Calculated properties

breakup of surface-bound Ir(CH2CCH2)(CO)3 into adsorbed Ir(CO)3 and CH2CCH2 fragments on the (111) face of iridium already carrying 6.2 CH3C per square nanometer, lateral cell area: 1.61 nm² / harmonic transition-state theory on rev-vdW-DF2 (remark: this method missed its lab check on clean surfaces' barriers; an adsorbed state may be short-lived) / base-10 logarithm of the forward reaction rate constant in s⁻¹ at 200 °C 9.4 / base-10 logarithm of the forward reaction rate constant in s⁻¹ at 300 °C 10.0 / base-10 logarithm of the forward reaction rate constant in s⁻¹ at 400 °C 10.4
the reaction NH* → H* + N* on Al/Ru-terminated RuAl(110) / harmonic transition-state theory on r²SCAN+rVV10//rev-vdW-DF2 (remark: the same calculation in rev-vdW-DF2 missed its lab check on barriers; the slab's lower magnetic state isn't used) / base-10 logarithm of the forward reaction rate constant in s⁻¹ at 200 °C 1.0 / base-10 logarithm of the forward reaction rate constant in s⁻¹ at 300 °C 3.2 / base-10 logarithm of the forward reaction rate constant in s⁻¹ at 400 °C 4.7 / common logarithm of the rate constant of the back reaction in s⁻¹ per site, at 300 °C and unit coverages -0.1